## Si$_{2}$GeO$_{6}$ (C222, #21)
LAK results
remark: doubtful: it includes the strain energy of another functional's geometry
alloy formation enthalpy from the P6222 parent compounds SiO$_{2}$ and GeO$_{2}$: 4.195 meV atom⁻¹